We ran PBEsol ΔSCF on r2SCAN+rVV10 geometries on a C atom (in a molecule with no bond to the surface; bonded to 2 H and 2 C; 0.4 Å above the adsorbate-free surface's top heavy atom; one of 3 alike) of intact adsorbed HexSH on amorphous SiO2 surface with OH at an areal density of 4.1 nm⁻² (adsorbed at a surface density of 0.69 × 10¹⁴ per cm²) (remark: its lab check passed, but had no case like this; one small patch, and a learned potential made the glass; the surface is metastable, as it has a lower form) and found that its EB(C 1s) (adsorbate-free surface E_vac = 0, calibrated to one experimental line) is 289.61 eV.